Calculated properties

Q: What does r2SCAN ΔSCF on r2SCAN+rVV10 geometries give for an O atom (in HO3Ru; bonded to Ru) of reacted RuO4 (split into GeHO3Ru (with GeH from the slab, on Ge) and O (on Ge)) on H-covered Ge(100)-p(2×1) with all dimers doubly occupied (one H per dimer Ge) (adsorbate coverage of 0.78 per nm²) (remark: not checked against measurements; other products may be lower)?
A: The initial-state contribution to the O 1s core-level shift relative to O bonded to Ru in gas-phase RuO4 is -0.79 eV.

Q: What does r2SCAN ΔSCF on r2SCAN+rVV10 geometries give for an O atom (bonded to Ru, and to Ti of the surface; one of 2 alike) of intact adsorbed RuO4 on bare anatase-phase TiO2 (101) substrate (adsorbate coverage of 0.86 per nm²) (remark: its lab check passed, but had no case like this)?
A: The initial-state part of BE(O 1s) − BE(substrate O 1s) is 2.71 eV.

Q: What does r2SCAN ΔSCF on r2SCAN+rVV10 geometries give for an O atom (bonded to C) of intact adsorbed CO on clean In0.5Ga0.5As(110) surface (adsorbate coverage of 0.69 per nm²) (remark: not checked against measurements; the alloy is an ordered stand-in)?
A: The initial-state contribution to the O 1s core-level shift relative to O bonded to C in gas-phase CO is 1.02 eV.

Q: What does r2SCAN ΔSCF on r2SCAN+rVV10 geometries give for an O atom (in C6H17HfN2O; bonded to H and Hf, and to La of the surface; accepting an H bond from O) of the adsorbed product of the step O-Hf(NEtMe)3* + H2O → O-Hf(NEtMe)2(OH)* + HNEtMe (earlier: Hf(NEtMe)4 binds at O-H and loses NEtMe as HNEtMe) on hydroxyl-terminated hexagonal La2O3(0001) with a surface OH density of 10.0 nm⁻² (adsorbate coverage of 0.83 per nm²) (remark: its lab check passed, but had no case like this; one of several forms of this termination; the surface is metastable, as it has a lower form; the substrate's O line converged slowly; the product may have lower forms)?
A: The initial-state part of BE(O 1s) − BE(substrate O 1s) is 1.30 eV.